First-principles data

r2SCAN + harmonic transition-state theory gives N migration by the interstitial mechanism in VSi2 (P6222) (in the fastest direction, within the (001) plane, under 1 bar each of NH3 and H2, as if the solution stayed dilute and no compound formed) (remark: not checked against measurements) a log10 P (permeability in atoms/m/s, T = 100 °C) of -20.4, a log10 P (permeability in atoms/m/s, T = 400 °C) of -1.0 and a log10 P (permeability in atoms/m/s, T = 800 °C) of 8.3.
RPBE + harmonic transition-state theory on rescaled r2SCAN geometries and vibrations predicts that migration of the B interstitial in cobalt silicide CoSi (P2_13, no. 198) (P_B2H6 = P_H2 = 1 bar, hypothetical dilute solution with compound formation suppressed) (remark: not checked against measurements) has a log10 P (permeability in atoms/m/s, T = 100 °C) of -26.5, a log10 P (permeability in atoms/m/s, T = 400 °C) of -2.2 and a log10 P (permeability in atoms/m/s, T = 800 °C) of 9.1.
RPBE + harmonic transition-state theory on rescaled r2SCAN geometries and vibrations predicts that migration of the Br interstitial in intermetallic PtAl2 (Fm-3m, no. 225) (ground state Br on a Pt site with the Pt atom pushed out, 1 bar each of HBr and H2, dilute limit, no compound formation) (remark: not checked against measurements; the lowest interstitial has a host atom off its site, which may take a high barrier to reach; in the undisturbed crystal it would dissolve less, bind to vacancies much more strongly and perhaps move faster; one saddle of the network is mostly a move of host atoms, with an assumed prefactor; reaching this path from the most stable site may cost more) has a log10 P (permeability in atoms/m/s, T = 100 °C) of -39.2, a log10 P (permeability in atoms/m/s, T = 400 °C) of -13.7 and a log10 P (permeability in atoms/m/s, T = 800 °C) of -1.8.
PBEsol + harmonic transition-state theory on rescaled r2SCAN geometries and vibrations gives migration of the F interstitial in vanadium nitride VN (P-6m2, no. 187) (kick-out of N by F, fastest direction, nearly isotropic, 1 bar each of HF and H2, dilute limit, no compound formation) (remark: not checked against measurements; a lower path may have been missed) a log10 P (permeability in atoms/m/s, T = 100 °C) of -103.0, a log10 P (permeability in atoms/m/s, T = 400 °C) of -49.0 and a log10 P (permeability in atoms/m/s, T = 800 °C) of -24.0.
PBEsol + harmonic transition-state theory on rescaled r2SCAN geometries and vibrations gives migration of the C interstitial in tantalum nitride Ta2N (P-31m, no. 162) (ground state C_N with the N atom pushed out, fast direction lying in (001), p(CH4) = p(H2) = 1 bar, infinite dilution, compound formation suppressed) (remark: not checked against measurements; the lowest interstitial has a host atom off its site, which may take a high barrier to reach; in the undisturbed crystal it would dissolve less, bind to vacancies more strongly and perhaps move faster; reaching this path from the most stable site may cost more; beyond the dilute limit, so only a formal value) a log10 P (permeability in atoms/m/s, T = 400 °C) of -2.4 and a log10 P (permeability in atoms/m/s, T = 800 °C) of 8.7.
r2SCAN + harmonic transition-state theory gives migration of the H interstitial in tungsten silicide WSi2 (I4/mmm, no. 139) (tunneling neglected, fastest direction, which lies in the (001) plane, at 1 bar H2, assuming a dilute solution and no compound formation) (remark: not checked against measurements) a log10 P (permeability in atoms/m/s, T = 100 °C) of -5.3, a log10 P (permeability in atoms/m/s, T = 400 °C) of 5.7 and a log10 P (permeability in atoms/m/s, T = 800 °C) of 10.8.
PBEsol + harmonic transition-state theory on rescaled r2SCAN geometries and vibrations gives migration of the F interstitial in titanium aluminum carbide Ti2AlC (P6_3/mmc, no. 194) (direction of highest diffusivity, in the (001) plane, exposed to F2 at 1 bar, treated as a dilute solid solution with no compound precipitation) (remark: not checked against measurements; one saddle of the network is mostly a move of host atoms, with an assumed prefactor; beyond the dilute limit, so only a formal value) a log10 P (permeability in atoms/m/s, T = 100 °C) of 44.6, a log10 P (permeability in atoms/m/s, T = 400 °C) of 32.9 and a log10 P (permeability in atoms/m/s, T = 800 °C) of 27.5.
r2SCAN+rVV10 + harmonic transition-state theory on rescaled r2SCAN geometries and vibrations predicts that migration of the I interstitial in tantalum nitride TaN (P-6m2, no. 187) (stable site: I in place of N, N pushed out, fastest path inside the (001) plane, 1 bar partial pressure of I2, dilute, no compound forming) (remark: not checked against measurements; the small cell strains the interstitial, raising its energy; the small cell strains the saddle, raising its energy; one saddle of the network is mostly a move of host atoms, with an assumed prefactor; a lower path may have been missed) has a log10 P (permeability in atoms/m/s, T = 100 °C) of -279.0, a log10 P (permeability in atoms/m/s, T = 400 °C) of -147.1 and a log10 P (permeability in atoms/m/s, T = 800 °C) of -85.9.
PBEsol + harmonic transition-state theory on rescaled r2SCAN geometries and vibrations predicts that N migration by the interstitial mechanism in TaSi2 (P6222) (in the fastest direction, within the (001) plane, under 1 bar of N2, as if the solution stayed dilute and no compound formed) (remark: not checked against measurements; a lower path may have been missed) has a log10 P (permeability in atoms/m/s, T = 100 °C) of -15.0, a log10 P (permeability in atoms/m/s, T = 400 °C) of -0.6 and a log10 P (permeability in atoms/m/s, T = 800 °C) of 6.3.
r2SCAN+rVV10 + harmonic transition-state theory on rescaled r2SCAN geometries and vibrations gives migration of the He interstitial in iridium oxide IrO2 (P4_2/mnm, no. 136) (along the fastest direction [001], He pressure of 1 bar, assuming a dilute solution and no compound formation) (remark: not checked against measurements; rough, as the barrier is comparable to kT) a log10 P (permeability in atoms/m/s, T = 100 °C) of -13.1, a log10 P (permeability in atoms/m/s, T = 400 °C) of -0.3 and a log10 P (permeability in atoms/m/s, T = 800 °C) of 5.7.
RPBE + harmonic transition-state theory on rescaled r2SCAN geometries and vibrations gives F migration by the interstitial mechanism in NbN (P-6m2) (in the fastest direction, along [001], under 1 bar each of HF and H2, as if the solution stayed dilute and no compound formed) (remark: not checked against measurements) a log10 P (permeability in atoms/m/s, T = 100 °C) of -70.9, a log10 P (permeability in atoms/m/s, T = 400 °C) of -31.6 and a log10 P (permeability in atoms/m/s, T = 800 °C) of -13.2.